Relaxed structures from a DFT study of O on P's site at the In core of the Lomer edge dislocation in InP (F-43m)

They can include metastable forms and reference structures, such as a clean host or a free molecule. Learned potentials proposed many of the starting structures, and made any amorphous part.

The defect in the dipole's cell (In280OP279, charge -1), relaxed in r2SCAN:
560
Lattice="20.6708 -20.9767 -2.0937 20.6722 20.9767 2.0832 0 0 16.707" pbc="T T T"
P 11.022 -5.544 -0.068
In 9.656 -1.311 -0.055
In 12.387 -1.312 -0.055
In 20.7 -18.757 -0.007
P 22.863 -17.261 -0.008
P 18.735 -17.19 -0.006
In 21.264 -12.768 -0.007
In 25.401 -12.817 -0.005
In 17.185 -12.617 -0.02
In 13.134 -12.448 -0.006
P 27.554 -11.365 -0.008
P 23.352 -11.267 -0.006
P 19.277 -11.198 -0.009
P 11.022 -11.094 -0.001
P 15.204 -11.052 -0.034
In 8.946 -6.915 0.014
In 13.098 -6.915 0.014
In 17.202 -6.832 0.002
In 21.213 -6.743 -0.005
In 25.369 -6.738 -0.007
In 29.593 -6.666 -0.008
In 33.794 -6.666 -0.007
P 6.925 -5.44 0.002
P 15.119 -5.44 0.002
P 19.135 -5.228 -0.002
P 23.243 -5.226 -0.006
P 27.422 -5.18 -0.006
P 35.963 -5.18 -0.009
P 31.693 -5.078 -0.008
In 1.562 -0.763 0
In 5.72 -0.846 0.005
In 16.323 -0.846 0.003
In 20.481 -0.763 -0.005
In 24.69 -0.733 -0.005
In 28.954 -0.653 -0.008
In 34.433 -0.653 -0.008
In 38.696 -0.733 -0.011
P 20.226 -20.198 2.084
In 23.126 -15.787 2.08
In 19.003 -15.721 2.078
P 25.293 -14.336 2.08
P 21.118 -14.242 2.081
P 17.108 -14.058 2.07
In 19.306 -9.757 2.083
In 23.377 -9.763 2.082
In 27.555 -9.812 2.08
In 11.022 -9.693 2.088
In 15.221 -9.69 2.083
P 8.924 -8.323 2.091
P 13.119 -8.323 2.091
P 17.278 -8.257 2.086
P 25.46 -8.261 2.081
P 21.322 -8.223 2.083
P 29.62 -8.225 2.08
In 11.021 -4.135 2.058
In 7.048 -4.021 2.091
In 14.995 -4.021 2.091
In 18.912 -3.763 2.087
In 23.025 -3.738 2.083
In 27.273 -3.662 2.082
In 36.113 -3.661 2.079
In 31.694 -3.519 2.08
P 9.067 -2.597 2.074
P 12.976 -2.598 2.075
P 5.246 -2.284 2.088
P 16.797 -2.284 2.086
P 20.888 -2.215 2.084
P 25.049 -2.204 2.084
P 38.336 -2.203 2.078
P 29.363 -2.11 2.081
P 34.022 -2.11 2.081
In 8.519 1.967 2.073
In 13.525 1.967 2.072
In 4.213 2.179 2.088
In 17.832 2.179 2.084
In 22.016 2.22 2.083
In 26.091 2.257 2.082
In 37.298 2.257 2.079
In 29.916 2.752 2.084
In 33.472 2.752 2.079
P 11.023 3.18 2.081
P 6.476 3.579 2.079
P 15.569 3.579 2.076
P 19.853 3.715 2.085
P 23.981 3.786 2.081
P 27.81 4.073 2.084
P 35.578 4.073 2.078
P 31.694 4.469 2.083
In 8.946 7.995 2.088
In 13.099 7.996 2.087
In 17.315 8.159 2.088
In 21.452 8.209 2.082
In 25.531 8.36 2.069
In 29.582 8.528 2.078
P 11.022 9.589 2.087
P 15.162 9.612 2.087
P 19.364 9.71 2.084
P 23.439 9.779 2.081
P 27.512 9.924 2.051
In 25.514 14.145 2.088
In 17.346 14.239 2.085
In 21.502 14.234 2.085
P 23.581 15.749 2.084
P 19.471 15.751 2.084
In 20.696 -18.75 4.171
P 22.862 -17.259 4.17
P 18.732 -17.179 4.172
In 21.272 -12.771 4.171
In 25.405 -12.819 4.166
In 17.208 -12.644 4.171
In 13.133 -12.449 4.174
P 27.557 -11.366 4.167
P 23.359 -11.268 4.169
P 19.286 -11.203 4.171
P 11.022 -11.096 4.175
P 15.23 -11.091 4.173
In 8.95 -6.909 4.174
In 13.094 -6.909 4.175
In 17.203 -6.835 4.173
In 21.215 -6.743 4.171
In 25.371 -6.739 4.17
In 29.594 -6.666 4.168
In 33.793 -6.666 4.169
P 11.022 -5.529 4.175
P 6.923 -5.443 4.174
P 15.12 -5.443 4.175
P 19.136 -5.23 4.173
P 23.246 -5.226 4.17
P 27.423 -5.18 4.17
P 35.962 -5.18 4.167
P 31.693 -5.078 4.169
In 9.652 -1.25 4.175
In 12.391 -1.25 4.176
In 5.717 -0.85 4.176
In 1.559 -0.759 4.177
In 16.326 -0.85 4.173
In 20.484 -0.759 4.173
In 24.692 -0.731 4.172
In 28.955 -0.651 4.17
In 34.432 -0.651 4.17
In 38.694 -0.73 4.167
P 7.939 0.592 4.175
P 14.104 0.592 4.175
P 3.752 0.736 4.177
P 18.291 0.736 4.172
P 22.489 0.778 4.174
P 26.692 0.846 4.171
P 36.695 0.846 4.169
P 30.576 1.377 4.174
P 32.81 1.376 4.169
In 11.023 4.779 4.174
In 6.668 5.072 4.175
In 15.377 5.072 4.173
In 19.59 5.19 4.173
In 23.714 5.255 4.165
In 27.696 5.508 4.17
In 35.692 5.508 4.165
In 31.694 5.825 4.167
P 8.925 6.42 4.174
P 13.12 6.421 4.174
P 17.423 6.64 4.173
P 21.599 6.735 4.17
P 25.608 6.919 4.159
P 29.589 7.141 4.167
P 33.799 7.142 4.166
In 11.022 11.157 4.174
In 15.161 11.165 4.174
In 19.339 11.214 4.172
In 23.409 11.221 4.173
In 27.494 11.287 4.168
P 17.256 12.715 4.173
P 25.438 12.72 4.172
P 13.095 12.752 4.175
P 21.393 12.754 4.172
In 19.689 17.239 4.173
In 23.803 17.214 4.173
P 21.827 18.761 4.173
P 20.229 -20.2 6.258
In 23.124 -15.785 6.258
In 19.001 -15.72 6.266
P 25.284 -14.324 6.258
P 21.116 -14.24 6.261
P 17.107 -14.057 6.273
In 19.306 -9.757 6.259
In 23.377 -9.764 6.258
In 27.555 -9.812 6.256
In 11.022 -9.694 6.261
In 15.222 -9.69 6.264
P 8.924 -8.323 6.258
P 13.119 -8.323 6.259
P 17.278 -8.257 6.26
P 25.46 -8.261 6.258
P 21.322 -8.224 6.259
P 29.62 -8.225 6.256
In 11.022 -4.135 6.293
In 7.048 -4.021 6.258
In 14.995 -4.021 6.258
In 18.911 -3.763 6.259
In 23.025 -3.738 6.259
In 27.273 -3.662 6.259
In 36.113 -3.662 6.256
In 31.694 -3.52 6.257
P 9.067 -2.598 6.276
P 12.976 -2.598 6.277
P 5.246 -2.284 6.263
P 16.797 -2.284 6.261
P 20.888 -2.216 6.26
P 25.049 -2.204 6.26
P 38.336 -2.204 6.255
P 29.363 -2.111 6.257
P 34.022 -2.111 6.257
In 8.519 1.967 6.277
In 13.526 1.968 6.277
In 4.212 2.18 6.265
In 17.833 2.18 6.261
In 22.02 2.227 6.261
In 26.091 2.262 6.259
In 37.298 2.262 6.256
In 29.917 2.758 6.26
In 33.471 2.758 6.255
P 11.023 3.18 6.268
P 6.475 3.58 6.272
P 15.57 3.58 6.27
P 19.854 3.718 6.262
P 23.985 3.797 6.26
P 27.81 4.079 6.26
P 35.578 4.079 6.255
P 31.694 4.477 6.258
In 8.947 7.994 6.261
In 13.098 7.995 6.26
In 17.311 8.157 6.259
In 21.444 8.206 6.26
In 25.508 8.333 6.26
In 29.583 8.528 6.258
P 11.022 9.589 6.261
P 15.159 9.611 6.262
P 19.358 9.708 6.259
P 23.43 9.774 6.26
P 27.486 9.885 6.258
In 25.512 14.142 6.259
In 17.344 14.238 6.262
In 21.499 14.234 6.26
P 23.579 15.746 6.259
P 19.469 15.751 6.261
In 20.7 -18.756 8.347
P 22.861 -17.259 8.347
P 18.734 -17.189 8.35
In 21.264 -12.768 8.35
In 25.399 -12.813 8.346
P 27.553 -11.363 8.346
P 23.35 -11.264 8.349
In 8.946 -6.915 8.335
In 13.098 -6.915 8.336
In 17.202 -6.832 8.344
In 21.213 -6.744 8.347
In 25.369 -6.739 8.346
In 29.593 -6.667 8.345
In 33.794 -6.666 8.345
P 6.925 -5.441 8.347
P 15.119 -5.44 8.347
P 19.135 -5.228 8.347
P 23.244 -5.226 8.347
P 27.422 -5.18 8.347
P 35.963 -5.18 8.344
P 31.693 -5.079 8.345
In 5.72 -0.846 8.346
In 16.324 -0.845 8.343
In 20.482 -0.761 8.348
In 24.691 -0.732 8.348
In 28.954 -0.651 8.345
In 34.433 -0.651 8.345
In 38.695 -0.731 8.343
P 18.291 0.736 8.349
P 22.487 0.777 8.348
P 26.69 0.845 8.346
P 36.697 0.846 8.344
P 30.576 1.376 8.346
P 32.81 1.376 8.341
In 11.023 4.791 8.35
In 15.386 5.093 8.348
In 35.691 5.508 8.345
In 31.694 5.826 8.348
P 29.59 7.142 8.349
P 33.799 7.142 8.348
In 11.022 11.157 8.35
In 19.339 11.212 8.348
In 23.409 11.22 8.348
In 27.494 11.286 8.349
P 17.256 12.715 8.349
P 25.438 12.72 8.346
P 21.393 12.753 8.348
In 19.689 17.239 8.349
In 23.803 17.213 8.346
P 21.827 18.761 8.348
In 17.184 -12.617 8.363
In 13.134 -12.448 8.354
P 19.276 -11.197 8.351
P 11.022 -11.094 8.35
P 15.204 -11.052 8.381
P 11.022 -5.545 8.419
In 9.656 -1.312 8.406
In 12.387 -1.311 8.406
In 1.561 -0.761 8.352
P 7.963 0.558 8.375
P 14.082 0.559 8.375
P 3.754 0.736 8.354
In 6.66 5.093 8.35
In 19.593 5.192 8.351
In 23.715 5.256 8.354
In 27.697 5.508 8.35
P 8.924 6.428 8.351
P 13.122 6.428 8.351
P 17.432 6.652 8.35
P 21.6 6.736 8.35
P 25.609 6.919 8.362
In 15.161 11.165 8.35
P 13.095 12.751 8.351
P 20.228 -20.201 10.436
In 23.124 -15.785 10.435
In 19.005 -15.726 10.437
P 25.284 -14.324 10.435
P 21.116 -14.242 10.437
P 17.108 -14.068 10.439
In 19.29 -9.752 10.439
In 23.366 -9.759 10.437
In 27.551 -9.81 10.434
In 11.022 -9.704 10.435
P 25.452 -8.26 10.435
P 17.259 -8.247 10.438
P 21.307 -8.22 10.438
P 29.618 -8.224 10.434
In 7.023 -4.024 10.433
In 15.02 -4.023 10.433
In 18.908 -3.765 10.435
In 23.021 -3.739 10.435
In 27.271 -3.663 10.435
In 36.115 -3.662 10.432
In 31.694 -3.52 10.434
P 5.245 -2.274 10.438
P 16.798 -2.274 10.435
P 20.883 -2.217 10.437
P 25.046 -2.206 10.437
P 38.34 -2.205 10.431
P 29.362 -2.112 10.433
P 34.023 -2.111 10.433
In 8.511 2.001 10.437
In 13.534 2.002 10.437
In 4.212 2.182 10.441
In 17.833 2.182 10.437
In 22.016 2.221 10.438
In 26.091 2.258 10.436
In 37.297 2.258 10.432
In 29.916 2.752 10.436
In 33.472 2.752 10.431
P 11.023 3.195 10.441
P 6.465 3.598 10.44
P 15.58 3.599 10.437
P 19.855 3.717 10.439
P 23.982 3.787 10.437
P 27.81 4.073 10.436
P 35.578 4.073 10.431
P 31.694 4.469 10.432
In 8.946 8 10.439
In 13.1 8 10.439
In 17.317 8.164 10.439
In 21.453 8.209 10.439
In 29.583 8.528 10.439
P 11.023 9.592 10.44
P 15.163 9.614 10.44
P 19.366 9.712 10.439
P 23.44 9.78 10.44
In 25.514 14.145 10.43
In 17.346 14.238 10.438
In 21.502 14.233 10.436
P 23.58 15.748 10.434
P 19.471 15.751 10.438
In 15.173 -9.634 10.474
P 8.988 -8.241 10.479
P 13.056 -8.242 10.479
P 9.096 -2.684 10.521
P 12.947 -2.684 10.52
In 25.532 8.361 10.452
P 27.512 9.925 10.467
In 11.022 -4.258 10.601
In 20.699 -18.756 12.524
P 22.861 -17.26 12.523
P 18.734 -17.189 12.525
In 21.266 -12.769 12.525
In 25.399 -12.813 12.524
In 17.196 -12.632 12.525
In 13.127 -12.458 12.528
P 27.553 -11.363 12.523
P 23.351 -11.264 12.525
P 19.278 -11.199 12.525
P 11.022 -11.097 12.528
P 15.211 -11.08 12.527
In 9.133 -6.772 12.528
In 12.912 -6.772 12.529
In 17.138 -6.838 12.526
In 21.179 -6.738 12.525
In 25.356 -6.737 12.524
In 29.589 -6.666 12.522
In 33.797 -6.666 12.523
O 11.022 -5.572 12.528
P 7.007 -5.432 12.528
P 15.037 -5.432 12.528
P 19.081 -5.232 12.526
P 23.221 -5.229 12.524
P 27.414 -5.182 12.524
P 35.972 -5.182 12.521
P 31.693 -5.08 12.522
In 9.652 -1.205 12.529
In 12.392 -1.205 12.528
In 1.56 -0.761 12.53
In 5.715 -0.846 12.529
In 16.329 -0.846 12.527
In 20.483 -0.761 12.525
In 24.691 -0.733 12.525
In 28.954 -0.653 12.522
In 34.433 -0.653 12.522
In 38.695 -0.732 12.519
P 7.926 0.611 12.528
P 14.118 0.611 12.528
P 3.751 0.738 12.53
P 18.293 0.738 12.526
P 22.487 0.775 12.526
P 26.691 0.843 12.523
P 36.696 0.843 12.521
P 30.576 1.374 12.524
P 32.81 1.373 12.519
In 11.023 4.797 12.528
In 6.66 5.094 12.529
In 15.385 5.094 12.527
In 19.592 5.192 12.527
In 23.712 5.25 12.525
In 27.698 5.502 12.526
In 35.69 5.502 12.521
In 31.695 5.816 12.522
P 8.923 6.431 12.529
P 13.123 6.431 12.528
P 17.433 6.653 12.528
P 21.601 6.735 12.526
P 25.608 6.909 12.528
P 29.592 7.134 12.523
P 33.797 7.134 12.521
In 11.023 11.159 12.528
In 15.166 11.167 12.529
In 19.35 11.217 12.527
In 23.426 11.225 12.528
P 17.263 12.716 12.527
P 25.457 12.73 12.524
P 13.097 12.752 12.528
P 21.408 12.757 12.527
In 19.694 17.238 12.526
In 23.808 17.212 12.522
P 21.832 18.759 12.525
In 27.543 11.343 12.559
In 11.023 -4.258 14.457
P 9.097 -2.683 14.537
P 12.948 -2.683 14.537
P 20.23 -20.202 14.612
In 23.124 -15.786 14.612
In 19.005 -15.726 14.613
P 25.284 -14.325 14.612
P 21.116 -14.242 14.613
P 17.108 -14.068 14.611
In 19.29 -9.752 14.611
In 23.367 -9.76 14.613
In 27.551 -9.811 14.611
In 11.022 -9.704 14.621
In 15.174 -9.634 14.581
P 25.453 -8.26 14.612
P 8.988 -8.241 14.577
P 13.056 -8.242 14.578
P 17.259 -8.247 14.615
P 21.308 -8.22 14.612
P 29.618 -8.225 14.611
In 7.024 -4.023 14.623
In 15.02 -4.024 14.623
In 18.907 -3.765 14.617
In 23.021 -3.739 14.612
In 27.271 -3.663 14.612
In 36.115 -3.662 14.609
In 31.694 -3.52 14.61
P 5.245 -2.274 14.62
P 16.798 -2.274 14.618
P 20.882 -2.218 14.612
P 25.046 -2.206 14.613
P 38.34 -2.205 14.607
P 29.362 -2.112 14.61
P 34.023 -2.112 14.61
In 8.511 2.001 14.62
In 13.533 2.002 14.619
In 4.212 2.182 14.619
In 17.833 2.182 14.615
In 22.017 2.221 14.614
In 26.091 2.257 14.612
In 37.298 2.256 14.609
In 29.917 2.75 14.614
In 33.471 2.749 14.608
P 11.023 3.195 14.615
P 6.465 3.599 14.619
P 15.58 3.598 14.617
P 19.855 3.717 14.615
P 23.982 3.787 14.613
P 27.811 4.071 14.614
P 35.577 4.071 14.608
P 31.694 4.467 14.611
In 8.946 8 14.618
In 13.1 8 14.617
In 17.317 8.163 14.617
In 21.451 8.208 14.614
In 25.52 8.345 14.614
In 29.589 8.519 14.612
P 11.023 9.592 14.617
P 15.163 9.614 14.617
P 19.366 9.712 14.615
P 23.439 9.778 14.614
P 27.505 9.896 14.612
In 25.578 14.139 14.613
In 17.36 14.24 14.615
In 21.536 14.239 14.614
P 19.494 15.748 14.614
P 23.635 15.745 14.612
P 7.962 0.558 16.682
P 14.081 0.558 16.682
P 3.754 0.736 16.706
P 18.29 0.736 16.702
P 22.485 0.774 16.702
P 26.69 0.843 16.7
P 36.697 0.843 16.698
P 30.576 1.374 16.703
P 32.81 1.373 16.698
In 11.023 4.791 16.707
In 6.66 5.093 16.709
In 15.386 5.093 16.706
In 19.592 5.191 16.704
In 23.712 5.25 16.701
In 27.698 5.502 16.701
In 35.691 5.502 16.696
In 31.694 5.816 16.7
P 8.924 6.428 16.705
P 13.122 6.429 16.705
P 17.433 6.652 16.705
P 21.601 6.734 16.702
P 25.608 6.909 16.7
P 29.592 7.133 16.701
P 33.797 7.134 16.7
In 11.023 11.158 16.706
In 15.165 11.167 16.706
In 19.349 11.216 16.703
In 23.426 11.225 16.7
In 27.543 11.343 16.666
P 17.263 12.716 16.704
P 25.457 12.73 16.702
P 13.097 12.752 16.705
P 21.408 12.756 16.701
In 19.694 17.238 16.703
In 23.808 17.211 16.703
P 21.832 18.758 16.7
